{"compound": "tetragonal Pd5AgBi2", "space_group": "I4/mmm, no. 139", "method": "r2SCAN", "Pd 4d orbital occupancy per atom": 9.4, "centre of gravity of the occupied Pd 4d states with respect to the Fermi energy [eV]": -2.51, "Ag 4d orbital occupancy per atom": 9.8, "centre of gravity of the occupied Ag 4d states with respect to the Fermi energy [eV]": -4.43, "Bi 6s orbital occupancy per atom": 1.8, "centre of gravity of the occupied Bi 6s states with respect to the Fermi energy [eV]": -10.87}
{"compound": "rhombohedral TiSnS2", "space_group": "R-3m, no. 166", "method": "r2SCAN", "remark": "metallic, and in good metals electrons carry most of the heat", "B/G": 2.46, "longitudinal sound velocity vL [km/s]": 4.66, "transverse sound velocity [km/s]": 2.39, "average speed of sound [km/s]": 2.68, "Debye temp. [K]": 288, "minimum lattice thermal conductivity [W/(m·K)]": 0.69}
{"compound": "tetragonal LaBi2Cu2O4S2", "space_group": "I4/mmm, no. 139", "method": "r2SCAN+rVV10", "stiffness matrix element C11 [GPa]": 150, "stiffness matrix element C12 [GPa]": 68.9, "stiffness matrix element C13 [GPa]": 51.7, "stiffness matrix element C33 [GPa]": 87.8, "stiffness matrix element C44 [GPa]": 28.1, "stiffness matrix element C66 [GPa]": 60.1}
{"compound": "tetragonal La2ScAs2", "space_group": "P4/mbm, no. 127", "method": "r2SCAN+rVV10", "calculated Eg [eV]": 0.0}
{"compound": "orthorhombic Hf3Ag2In3", "space_group": "Immm, no. 71", "method": "r2SCAN", "Hf 5d contribution to N(EF) in states per eV per Hf atom": 0.74, "Ag 4d contribution to N(EF) in states per eV per Ag atom": 0.045, "In 5s contribution to N(EF) in states per eV per In atom": 0.026, "In 5p contribution to N(EF) in states per eV per In atom": 0.16}
{"compound": "RbOsCl2F6", "space_group": "Pmmn", "method": "HSE06", "calculated minimum direct band gap [eV]": 3.70}
{"compound": "trigonal SrPdPt2Ge2", "space_group": "P-3m1, no. 164", "method": "HSE06", "calculated Eg [eV]": 0.0}
{"compound": "monoclinic CaPaBr6", "space_group": "C2/m, no. 12", "method": "r2SCAN+rVV10", "magnetic polarization J [T]": 0.042}
{"compound": "tetragonal MgNiRh2", "space_group": "I-4m2, no. 119", "method": "r2SCAN", "ρλ figure of merit along the worst transport axis [×10⁻¹⁶ Ω m²]": 17.6}
{"compound": "LaNb2Ga4", "space_group": "I4/mmm", "method": "r2SCAN", "ρλ figure of merit along the worst transport axis [×10⁻¹⁶ Ω m²]": 24.2}
{"compound": "Ca8BiSb5", "space_group": "I-4", "method": "r2SCAN+rVV10", "Bi 6s orbital occupancy per atom": 1.8, "centre of gravity of the occupied Bi 6s states with respect to the Fermi energy [eV]": -10.06, "Bi 6p orbital occupancy per atom": 4.7, "centre of gravity of the occupied Bi 6p states with respect to the Fermi energy [eV]": -1.30, "Sb 5s orbital occupancy per atom": 1.8, "centre of gravity of the occupied Sb 5s states with respect to the Fermi energy [eV]": -8.28}
{"compound": "rhombohedral MgIn4SnS8", "space_group": "R3m, no. 160", "method": "HSE06", "calculated Eg [eV]": 0.0}
{"compound": "monoclinic Na2Cu2HfSe4", "space_group": "C2/m, no. 12", "method": "r2SCAN with spin–orbit coupling", "spin splitting ΔEVB [meV]": 0.00, "spin-splitting parameter α of the valence band [eV Å]": 0.00, "conduction band spin-splitting energy [meV]": 0.00, "spin-splitting parameter α of the conduction band [eV Å]": 0.00}
{"compound": "rhombohedral Cs2MnSn3O8", "space_group": "R3m, no. 160", "method": "r2SCAN+U", "net magnetic moment μ [μB/atom]": 0.0}
{"compound": "Hf4C3As", "space_group": "P63/mmc", "method": "r2SCAN", "stiffness matrix element C11 [GPa]": 391, "stiffness matrix element C12 [GPa]": 104, "stiffness matrix element C13 [GPa]": 125, "stiffness matrix element C33 [GPa]": 393, "stiffness matrix element C44 [GPa]": 172}
{"compound": "cubic SrGe2S5", "space_group": "Fd-3m, no. 227", "method": "r2SCAN+rVV10", "EFG Vzz (Sr) [×10²¹ V/m²]": -7.64, "strontium electric field gradient (EFG) asymmetry parameter": 0.00, "magnitude of the Sr quadrupole coupling constant [MHz]": 56.4, "highest Sr NQR frequency [MHz]": 9.39, "EFG Vzz (Ge) [×10²¹ V/m²]": -5.29, "germanium electric field gradient (EFG) asymmetry parameter": 0.00}